Calculated properties

Calculations on an In atom (bonded to 7 O; to 6 O without the defect; 3.82 Å from the defect) at an O vacancy holding two H (charge 0; as two H on metals; the missing O was bonded to 2 In and 2 Ga; nearest metals Ga at 1.8 Å, In at 2.3 Å, Ga at 2.5 Å, In at 2.6 Å and Ga at 3.5 Å) in amorphous InGaO_x (In/Ga = 3/1) with HSE06 on r²SCAN geometries (remark: such values missed their lab check, which had only other elements; a learned potential made the glass) yield a quadrupole coupling C_Q of ¹¹⁵In of -233 MHz.

With r²SCAN+rVV10, we obtain for Pt(MeCp)Me3 adsorbed on bare θ-TaN(0001), ending in Ta (1.12 intact molecules per nm²) (remark: partly dissociated, with a bond stretched by over 18%; the surface is metastable, as it has a lower form; at best metastable, as a reacted form is lower in r2SCAN+rVV10) a net Bader charge on the adsorbate of -2.90 e and a work function change on adsorption of -1.88 eV.

With HSE06 ΔSCF on r²SCAN+rVV10 geometries, we obtain for an N atom (in a molecule with no bond to the surface; bonded to 2 H and C; accepting an H bond from O, donating an H bond to O) of intact adsorbed ethylenediamine on α-cristobalite SiO2(101) surface with 4.9 single silanol groups per nm² (surface concentration Γ = 0.61 nm⁻²) (remark: not checked against measurements) a core-level N 1s binding-energy shift (relative to N bonded to 2 H and C in gaseous ethylenediamine, a mean over 2 such atoms) of 0.38 eV.

With r²SCAN ΔSCF, we obtain for an O atom (neighbours Zn at 1.98 Å (which has 4 O), Zn at 2.02 Å (4 O), In at 2.17 Å (5 O), In at 2.37 Å (6 O)) in amorphous InZnO_x (In/Zn = 1/3) (pristine, quenched model 6) (remark: not checked against measurements; a learned potential made the glass) a core-level O 1s binding-energy shift (relative to its element's mean in the defect-free film) of 0.31 eV.

With r2SCAN meta-GGA, we obtain for a Zn atom (bonded to 4 O; 3.47 Å from the defect) at interstitial H (charge -1; as H on metal; nearest metals Zn at 1.6 Å, Zn at 1.6 Å, Zn at 2.6 Å, Zn at 2.7 Å and Zn at 2.9 Å) in amorphous InZnO_x (In/Zn = 1/5) (remark: not checked against measurements; a learned potential made the glass; the structure isn't a minimum in HSE06; usually not the lowest form at this charge; includes a lasting rearrangement of the glass; without the cell's charged background, about 0.2 eV higher per unit of positive charge; with the core hole its sign may differ) an initial-state Zn 1s binding-energy shift (relative to its element's mean in the defect-free film) of 0.07 eV and an initial-state Zn 1s binding-energy shift (relative to the same atom without the defect) of -0.01 eV.

With r2SCAN meta-GGA, we obtain for an In atom (bonded to 5 O; 3.41 Å from the defect) at interstitial H (charge +1; as a hydroxyl; nearest metals In at 2.6 Å, In at 2.6 Å, In at 2.6 Å, In at 2.7 Å and In at 2.8 Å) in amorphous In2O3 (a-In2O3) (remark: such values missed their lab check, which had only other elements; a learned potential made the glass) a quadrupole coupling C_Q of ¹¹⁵In of 92 MHz and a field-gradient asymmetry η of 0.56.

With r²SCAN-D4/SMD//B3LYP-D4, we obtain for H3PO4-mediated Zr–O bond scission in the ZrO2 model cluster ZrF3-OZr(OH)3 in water (3 further explicit waters, etchant at 1 mol/L, a second alternative to the lowest path found, a path on which the metal first binds the new group) (remark: this method missed its lab check; the metal has fewer neighbors than in many solids, so may react far more easily than its film; the metal may hold too few waters; ωB97M-V's barriers on metals are below measured ones; forms with a further bridge, which can be much lower, were left out) a Gibbs energy barrier at 25 °C (largest rise from the reactants or any minimum reached first) of 39.0 kJ/mol.

With HSE06 hybrid DFT, we obtain for Hf on Si's site next to a vacancy of N in beta-Si3N4 in P63/m (charge -2, spin 1/2, on the N site with 3 Si at a mean 1.74 Å, about Cs symmetry, nucleus: Si with 4 N at 1.68 to 1.76 Å, 3.06 Å from the atom with the most spin) a net spin on the atom (in its Voronoi cell) of 0.060 electrons, a net s spin on the atom (in its PAW sphere) of 0.001 electrons, a net p spin on the atom (in its PAW sphere) of 0.007 electrons and a net d spin on the atom (in its PAW sphere) of 0.009 electrons.

With HSE06 on r²SCAN geometries, we obtain for an O atom (bonded to 2 Ga and 1 Zn; 3.63 Å from the defect) at interstitial H (charge -1; as H on metal; nearest metals Ga at 1.6 Å, Ga at 2.7 Å, Zn at 3.0 Å, Zn at 3.0 Å and Ga at 3.1 Å) in amorphous GaZnO_x (Ga/Zn = 2/1) (remark: such values missed their lab check; a learned potential made the glass; usually not the lowest form at this charge) a quadrupole coupling C_Q of ¹⁷O of 4.58 MHz.

Calculations on a Sn atom (bonded to 4 N, and to Si and Ni of the surface) of intact adsorbed Sn(NMe2)4 on bare NiSi(010), in the setting Pnma, whose b is the shortest axis (coverage 0.44 per nm²) with PBEsol ΔSCF on r²SCAN+rVV10 geometries (remark: its lab check passed, but had no case like this; the thin slab distorts; the surface is metastable, as it has a lower form; its calibration, in a metal, may not carry over; at best metastable, as a reacted form is lower) yield a core-level Sn 3d5/2 binding energy (from the Fermi level, calibrated to one measured line) of 485.08 eV.

With PBEsol on r²SCAN geometries, we obtain for Zr migration by the vacancy mechanism in MoC in P-6m2 (on Mo's site, paired with a vacancy of Mo) (remark: the same calculation in r2SCAN missed its lab check) an activation energy of diffusion at a fixed vacancy concentration of 2.66 eV.

Calculations on the surface reaction Mo(acac)3(ads) → Mo(acac)2(ads) + acac(ads) on Mo(110) at an initial H coverage of 9.1 nm⁻² (1.75 nm² cell, acac: acetylacetonate) with RPBE//rev-vdW-DF2 (remark: it binds differently on the clean surface) yield an energy of the transition state less that on the clean surface, both relative to the gas of 0.04 eV.

Calculations on the etch step *ZrF4 + HCl(g) → *ZrF4-Cl + H (on 1 O), where Cl is shared with Zr (HCl splitting its H-Cl bond) on monoclinic-phase ZrO2(-111) after fluorination, 18.0 F·nm⁻² (one Zr whose initial neighbour distances are O 1.97, O 1.99, O 2.24, F 2.02, F 2.07, F 2.16, F 2.36 Å, in a 1.33 nm² cell) with r²SCAN+rVV10 (remark: the product is barely a minimum; the surface is metastable, as it has a lower form; charges from the smooth valence density) yield a total Bader charge of the atoms that came from the gas (with the products adsorbed) of 0.13 e.

With HSE06 hybrid DFT, we obtain for the point defect Au_Ge in rutile GeO2 (charge -1, spin 1, about D2h symmetry, nucleus: O with 3 Ge at 1.85 to 1.90 Å, 4.39 Å from the atom with the most spin, mean of 2 alike) an isotropic ¹⁷O hyperfine coupling a of -9.75 MHz, an axial ¹⁷O hyperfine coupling b (A∥ = a + 2b) of -1.07 MHz, a quadrupole coupling eQVzz/h of ¹⁷O of 7.69 MHz, a field-gradient asymmetry η of 0.06, a net spin on the atom (in its Voronoi cell) of 0.012 electrons and a net s spin on the atom (in its PAW sphere) of 0.002 electrons.

With DD-PBE0 on HSE06 geometries, we obtain for a Si_Hf-Si_Hf pair in hafnon (HfSiO4) (charge +1, spin 1/2, about C1 symmetry, nucleus: Hf with 8 O at 2.07 to 2.30 Å, 4.23 Å from the atom with the most spin) a net spin on the atom (in its Voronoi cell) of 0.000 electrons.

With r²SCAN on r²SCAN+rVV10 geometries, we obtain for a C atom (in C12H9Co2O6; bonded to O and Co, and to Ru of the surface) of reacted dicobalt hexacarbonyl tert-butylacetylene (split into C12H9Co2O6 (on O and Ru) and H (on Ru)) on Ru(0001), with a quarter layer of O in hcp hollows (2×2) (coverage 0.57 per nm²) (remark: other products may be lower) a Bader charge of C (ground state) of 0.81 e, a Bader charge of C (with the core hole, counting its charge) of 0.12 e and an adsorbate's gain of Bader electrons with the core hole (which overstates the charge transfer) of 1.00.

Calculations on Ag on Ga's site in wurtzite GaN in P63mc (charge +1, spin 3/2, about C3v symmetry, nucleus: N with 4 Ga at 1.93 to 1.96 Å, 4.93 Å from the atom with the most spin, mean of 6 alike) with HSE06 hybrid DFT yield a principal ¹⁴N hyperfine value (smallest in size) of 0.26 MHz, a principal ¹⁴N hyperfine value (middle in size) of 0.27 MHz, a principal ¹⁴N hyperfine value (largest in size) of 2.24 MHz and a core-polarization part of the isotropic ¹⁴N hyperfine coupling of -0.63 MHz.

With r²SCAN+rVV10, we obtain for a perovskite cell of 8 CaTiO3 units with co-substitution of 1 Ca by Bi and 1 Ti by Sc (a single unstressed quasi-random cell) (remark: not checked against measurements; the perovskite cell's tilts and polarity may come from its cation order) an energy relative to 0.875 perovskite CaTiO3 + 0.125 perovskite BiScO3 of 54.4 meV per formula unit.

With r2SCAN meta-GGA, we obtain for one impact of a neutral 25 eV Ar atom on (100) face of Si0.5Ge0.5 with a dimer reconstruction of 2×1 periodicity and one chemisorbed chlorine per dimer atom (normal incidence, aimed 0.1 Å from the highest Si atom, on a line passing 0.64 Å from an Cl 1.9 Å above the top and 0.10 Å from an Si at the top, slab at 0 K, at the moment of greatest force on the projectile) (remark: not checked against measurements; one trajectory, not a mean) a potential energy (relative to the slab at rest and the projectile far away) of 11.57 eV.

With HSE06 hybrid DFT, we obtain for the point defect Tc_Al in alpha-Al2O3 in R-3c (charge 0, spin 1, about C1 symmetry, nucleus: Tc with 6 O at 2.00 to 2.06 Å, part of the defect and with the most spin) (remark: transition-metal guests' couplings missed their lab check; the orbital term is left out, and may be large) an isotropic ⁹⁹Tc hyperfine coupling a of -349 MHz and an axial ⁹⁹Tc hyperfine coupling b (A∥ = a + 2b) of 73.6 MHz.

With HSE06-D3(BJ)//r²SCAN+rVV10, we obtain for the reaction Mn* + Cl* + CH3SH(g) → Mn(SCH3)* + HCl(g) at a top Mn atom (originally bonded to 5 Cl) on MnCl2(10-14) (1.58 nm² cell) (remark: not checked against measurements) a reaction energy of the ligand's uptake of 0.27 eV.

With r2SCAN meta-GGA, we obtain for the point defect V_O in cubic Sc2O3 (M_tot = 0 μ_B at q = 0, M_tot = 1 μ_B at q = -1) (remark: one charge would lose its carrier to a band; from an extrapolated curve; such values missed their lab check) a relaxation energy (charge -1, from the geometry of charge 0) of 0.57 eV and a Huang Rhys factor (charge -1, from the geometry of charge 0) of 11.

With ωB97X-D3(BJ), we obtain for the gas-phase ligand exchange (hfac)Ir(CO)2 + HI → IrI(CO)2 + hfacH (Hhfac: hexafluoroacetylacetone (enol), hfac: hexafluoroacetylacetonate) a Ir-I distance (new bond in the first product) of 2.52 Å, a Ir-I Mayer bond order (new bond in the first product) of 1.04, a Hirshfeld charge on the Ir in the first product of 0.05 e, a H-O distance (new bond in the second product) of 0.99 Å and a H-O Mayer bond order (new bond in the second product) of 0.88.

Calculations on an O atom (bonded to 3 Ga; 3.07 Å from the defect) at an O vacancy holding one H (charge -1; as H on metal; the missing O was bonded to 3 Ga; nearest metals Ga at 1.6 Å, Ga at 1.8 Å, Ga at 2.5 Å, Ga at 3.4 Å and Ga at 3.6 Å) in amorphous InGaO_x (In/Ga = 1/5) with LAK on r²SCAN geometries (remark: such values missed their lab check; a learned potential made the glass; metals trap two of the electrons, and in HSE06 such forms are almost never as stable as charge +1) yield a quadrupole coupling C_Q of ¹⁷O of 4.54 MHz.